formula, case, functional, electron affinity [eV]
Sn2ZrPtS4Se4, sheet, PBEsol, 5.3